HSE06 run on diamond cubic Si (Fd-3m), Rh on Si's site, charge 0, spin 1/2, about C3v symmetry, nucleus: Si with 4 Si at 2.35 to 2.36 Å, 6.06 Å from the atom with the most spin, mean of 3 alike (remark: sensitive to the k-mesh; the isotropic part lacks core polarization) finished: principal ²⁹Si hyperfine value (smallest in size) = -28.6 MHz, principal ²⁹Si hyperfine value (middle in size) = -29.6 MHz, principal ²⁹Si hyperfine value (largest in size) = -44.1 MHz